First-principles data

[RPA on RPBE's orbitals, for r2SCAN+rVV10's lowest face] WC-type hafnium monosulfide: surface energy by the RPA = 1.89 J/m²
[RPA on RPBE's orbitals, for r2SCAN's lowest face] ScRuAl (space group I4mm): surface energy by the RPA = 1.58 J/m²
[RPA on RPBE's orbitals, for r2SCAN's lowest face] vanadium (space group Im-3m): surface energy by the RPA = 2.49 J/m²
[RPA on RPBE's orbitals, for r2SCAN's lowest face] DySiO (space group R-3m): surface energy by the RPA = 1.11 J/m²
[RPA on RPBE's orbitals, for r2SCAN's lowest face] zirconium monogermanide (space group Cmcm): surface energy by the RPA = 1.51 J/m²
[RPA on RPBE's orbitals, for r2SCAN's lowest face] KMgAsO4 (space group R-3): surface energy by the RPA = 0.23 J/m²
[RPA on RPBE's orbitals, for r2SCAN's lowest face] Sc3ZnN (space group Pm-3m): surface energy by the RPA = 1.54 J/m²
[RPA on RPBE's orbitals, for r2SCAN+rVV10's lowest face] rock-salt yttrium antimonide: surface energy by the RPA = 0.72 J/m²
[RPA on RPBE's orbitals, for r2SCAN+rVV10's lowest face] Sc2InS (space group R-3m): surface energy by the RPA = 0.99 J/m²
[RPA on RPBE's orbitals, for r2SCAN's lowest face] delafossite copper scandium oxide (space group R-3m): surface energy by the RPA = 0.95 J/m²
[RPA on RPBE's orbitals, for r2SCAN+rVV10's lowest face] Ba2PtCu (space group R3m): surface energy by the RPA = 0.25 J/m²
[RPA on RPBE's orbitals, for r2SCAN's lowest face] ScZr3O (space group Pm-3m): surface energy by the RPA = 1.63 J/m²
[RPA on RPBE's orbitals, for r2SCAN's lowest face] AlB2-type niobium diboride: surface energy by the RPA = 2.14 J/m²
[RPA on RPBE's orbitals, for r2SCAN+rVV10's lowest face] HfZrC2 (space group P4/mmm): surface energy by the RPA = 2.04 J/m²
[RPA on RPBE's orbitals, for r2SCAN's lowest face] TaNi5 (space group Cmmm): surface energy by the RPA = 2.46 J/m²
[RPA on RPBE's orbitals, for r2SCAN's lowest face] ZrGeSb (space group P4/nmm): surface energy by the RPA = 1.10 J/m²
[RPA on RPBE's orbitals, for r2SCAN's lowest face] Ir2BeSi (space group Fm-3m): surface energy by the RPA = 1.91 J/m²
[RPA on RPBE's orbitals, for r2SCAN's lowest face] MgCdO2 (space group R-3m): surface energy by the RPA = 0.86 J/m²
[RPA on RPBE's orbitals, for r2SCAN's lowest face] Re2Al (space group I4/mmm): surface energy by the RPA = 3.09 J/m²
[RPA on RPBE's orbitals, for r2SCAN+rVV10's lowest face] half-Heusler LiMgP: surface energy by the RPA = 0.91 J/m²
[RPA on RPBE's orbitals, for PBEsol's lowest face] YZrBi (space group I4/mmm): surface energy by the RPA = 0.98 J/m²
[RPA on RPBE's orbitals, for r2SCAN's lowest face] WC-type vanadium mononitride (space group P-6m2): surface energy by the RPA = 3.35 J/m²
[RPA on RPBE's orbitals, for r2SCAN's lowest face] AgZnAl2 (space group R3m): surface energy by the RPA = 0.93 J/m²
[RPA on RPBE's orbitals, for r2SCAN's lowest face] La2PdAl4Ge2 (space group I4/mmm): surface energy by the RPA = 1.07 J/m²